Calculated properties

Compound  Symmetry  Functional  Remark  Heat of formation [eV per atom]
Ge2In2O5  P-3m1  MACE-MPA-0 (machine-learned potential)  doubtful: it includes the strain energy of another functional's geometry  -1.21